DFT results

1. LiFeW3Cl12 (P312, No. 149): r²SCAN+U+rVV10 energy of formation -1.19 eV per atom
2. HfHg (Pm-3m, No. 221): r2SCAN meta-GGA bulk modulus 128 GPa
3. ThSnBr6 (P-6, No. 174): HSE06 hybrid DFT calculated band gap 3.51 eV
4. Cu3Co3O8 (P-4m2, No. 115): r2SCAN meta-GGA density 6.14 g/cm³, energy above competing phases 39 meV/atom, cohesive energy 4.49 eV/atom, states at Fermi level 0.23 per eV per atom
5. Sr2NiCoO6 (C2/m, No. 12): r2SCAN meta-GGA net moment 0.00 μB per atom
6. barium metatantalate (Fm-3m, No. 225): r2SCAN meta-GGA energy of formation -3.21 eV per atom
7. Rb2FeO3 (Cmcm, No. 63): r²SCAN+U calculated least direct gap 1.16 eV
8. Cu5Co3Mn2S8 (I-42m, No. 121): r2SCAN meta-GGA net moment 0.33 μB per atom